Simulation summary

Q: What does transition-state theory on RPBE//r2SCAN+rVV10 give for the etch step HF(g) → F (on 1 Pt) + H (on 1 O) (HF splitting its H-F bond, starting over Pt and O) on Pt(111), with a quarter layer of O in fcc hollows (2×2) (1.07 nm² cell) (remark: not checked against measurements; its electronic state is in doubt)?
A: The log10(rate/s⁻¹) per free site, from the gas at 1 Torr and 25 °C is -4.3, the log10(rate/s⁻¹) per free site, from the gas at 1 Torr and 250 °C is -1.2 and the log10(rate/s⁻¹) per free site, from the gas at 1 Torr and 600 °C is 0.5.

Task: estimate the transition-state theory on HSE06-D3(BJ)//r2SCAN+rVV10 result for the reaction O-[C4H12NSi]* + Ru(EtCp)2 → O-Ru(EtCp)* + [C4H12NSi]EtCp (Ru(EtCp)2 = bis(ethylcyclopentadienyl)ruthenium) at a full inhibitor layer of bis(dimethylamino)dimethylsilane (bound by SiMe2(NMe2)2 + H* → SiC4H12N* + C2H7N; 1.8 per nm²), less one molecule per cell, on amorphous Al2O3 surface with an OH density of 7.2 nm⁻² (1.11 nm² cell, gas at 10 Pa) (remark: not checked against measurements; a higher saddle may lie on the way; from a constrained structure, not a true saddle; one patch of a glass that a learned potential made; the slab has a lower form; with estimated vibrations).
Answer: log10 of the net rate per site in s⁻¹ at 150 °C, ignoring competing reactions -43.1, log10 of the net rate per site in s⁻¹ at 250 °C, ignoring competing reactions -34.3 and log10 of the net rate per site in s⁻¹ at 350 °C, ignoring competing reactions -29.0